Computed values

compound & space group & case & functional & remark & result \\
\hline
TiSi$_{2}$ & Cmcm, no. 63 & W substituting for Si, lowest-energy inequivalent site & DFT (r2SCAN) & - & Bader charge on W -0.23 e; W site moment, m(W) 0 Bohr magnetons; V$_{rel}$ 6.9 Å3; nearest W–Si separation 2.56 angstrom; nearest W–Ti separation 2.64 angstrom \\
amorphous Ga-Zn oxide (Ga:Zn = 1:5) & - & O atom (bonded to 1 Ga and 2 Zn at 1.85 to 1.98 Å), defect-free, quenched sample 3 & DFT (r2SCAN) & such values missed their lab check; a learned potential made the glass & ¹⁷O QCC (C_Q) 4.90 MHz; EFG tensor asymmetry 0.31 \\
reaction Si3H8* → SiH3SiH2* + SiH3* on Si-terminated IrSi(011) (axes b < a < c) precovered with 7.6 Si per nm² & - & supercell area of 1.57 nm² & RPBE//rev-vdW-DF2 & the reactant is unbound in this method, so this means little & activation energy (E$_{a}$) relative to the adsorbed reactant state 0.71 eV \\
Zn4SeS3 & P-43m & N on Se's site, an ordered alloy & DFT (r2SCAN) & - & number of unpaired electrons in the 0 charge state 1; number of unpaired electrons in the -1 charge state 0.0 \\
Si & Fd$\bar{3}$m, no. 227 & 90° Shockley partial dislocation with an Mo interstitial, Burgers vector 1/6⟨112⟩, line along ⟨110⟩, glide plane (111), core structure: glide set, with the single-period reconstruction, one defect per 15.4 Å of line & dielectric-dependent r2SCAN hybrid on r2SCAN geometries & the same calculation in r2SCAN missed its lab check; the clean core has a lower form, which was corrected for & binding energy to the dislocation in charge state 0 (positive = attractive) 0.60 eV \\
exchange reaction SiF$_{2}$(CH$_{3}$)$_{2}$(g) + Al(CH$_{3}$)$_{3}$(g) → SiF(CH$_{3}$)$_{3}$(g) + Al(CH$_{3}$)$_{2}$F(g) & - & - & transition-state theory with Eckart tunneling on ωB97M-V//ωB97X-D3(BJ) & not checked against measurements & log10 k at 100 °C (high-pressure limit, k in cm³ molecule⁻¹ s⁻¹) -23.6; log10 k at 200 °C (high-pressure limit, k in cm³ molecule⁻¹ s⁻¹) -21.8; log10 k at 300 °C (high-pressure limit, k in cm³ molecule⁻¹ s⁻¹) -20.7; log10 k at 400 °C (high-pressure limit, k in cm³ molecule⁻¹ s⁻¹) -19.8 \\
AlN & P63mc & ordered alloy with Ga on 1 of 4 Al sites, wurtzite structure, neutral Al3GaN4 cell of symmetry P3m1, Ga fills whole (0001) planes & DFT (r2SCAN) & good to about 1 Å³ & solute-induced change in volume ΔV per atom of gallium, referenced to the pure matrix 2.1 Å3 \\
bare Ir(111) substrate & - & ordered monolayer of the carboxylic acid C5H10O2 (R-COOH → RCOO* + ½ H2, R = butyl), grafting density 5.24 molecules/nm², 1 per simulation cell & rev-vdW-DF2 & this kind of calculation missed its lab check; such changes were mostly too negative & coating-induced work function change -2.34 eV \\
RhAl & Pm-3m & randomly placed Ni atoms on Rh sites, 2.8 per 100 lattice sites, or 6% of the Rh sites & DFT-PBEsol & - & density of states at the Fermi level 0.36 states/(eV atom) \\
pristine Co(0001) surface & - & reaction F* + BF2* → BF3 (ligand's removal by a reducing agent's fragment; following BF3 → BF2* + F*; the grafted B is bonded to two Co of the surface), 0.84 nm² supercell & RPBE//r2SCAN+rVV10 & not checked against measurements & activation energy 0.40 eV; ΔE‡_rev (adsorbed products) 0.91 eV \\
the reaction RhCl(PF3)2* → Rh(PF3)2* + Cl* on Rh(211) precovered with 11.2 B per nm² & - & 1.78 nm² cell & rev-vdW-DF2 & this method missed its lab check on clean surfaces' barriers; the surface itself rearranges; only an estimate, as no saddle converged & transition-state energy relative to the gas-phase reactant -3.86 eV \\
amorphous In-Ga-Zn-O (In:Ga:Zn = 2:1:1) & - & In atom (neighbours O at 2.03, 2.13, 2.14, 2.17 and 2.23 Å; nearest metal Ga at 3.10 Å; 4.31 Å from the defect) at an O vacancy with one H 3.2 Å away (charge 0; as H on metal; the missing O was bonded to 2 Ga and 1 Zn; the metals nearest to the vacant site are Ga at 1.8 Å, In at 1.9 Å, Zn at 1.9 Å, Ga at 3.2 Å and Ga at 3.3 Å) & HSE06 on r2SCAN geometries & a learned potential made the glass; this form is never the stable one in HSE06 & s-projected atomic spin population (PAW sphere) 0.002 electrons; p component of the local spin magnetization in the PAW sphere 0.001 electrons; net spin of d character in the atom's projector augmented-wave sphere 0.000 electrons \\
single layer PbGeS$_{2}$ of SnS type (upper: Ge and S, lower: Pb and S) & - & in a form that is relaxed from a start with the two planes slid opposite ways, and the metals close together between the chalcogens, on the polar form's lattice & DFT (LDA) & not checked against measurements & relative energy E$_{rel}$ with the polar configuration as reference 387.32 meV per 4-atom cell \\
β-Si$_{3}$N$_{4}$(0001) covered with OH (6.0 nm⁻²) and NH (6.0 nm⁻²) & - & band of the antisymmetric Si-N stretch of NH bonded to two Si (mixed with the Si-O stretch of OH bonded to Si; bend of OH bonded to Si; 11 modes per cell), 1.5 nm² surface cell & rev-vdW-DF2 & - & average length of the stretching bonds 1.727 angstrom \\
Fe at the Mo(110)/α-quartz SiO$_{2}$(0001) coincidence interface with O-terminated SiO$_{2}$ & - & area per solute 1.19 nm², supercell with 17:6 surface cells, rotation angle 4.7°, in-plane strains in SiO$_{2}$ of -0.9% and -4.3% & DFT (r2SCAN) & this method missed its lab check; an idealized interface, with no sites tried inside the SiO2; the partner has distorted; the conductor would break within itself first; the fracture surfaces are metastable; the bare oxygen-rich face may have a lower form & Rice-Wang change in cleavage work per impurity atom (negative when embrittling), impurity left on the Mo side of the cleaved interface 0.05 eV; ΔW$_{sep}$ (solute on the Mo fracture surface) 0.01 J/m^2 \\
CH$_{3}$CHC* → CH$_{2}$CHC* + H* on the Al-terminated Ni$_{2}$Al$_{3}$(10$\bar{1}$1) surface & - & - & optB88-vdW//rev-vdW-DF2 & not checked against measurements & reaction energy relative to isolated adsorbed species, without coadsorbate interactions 0.00 eV \\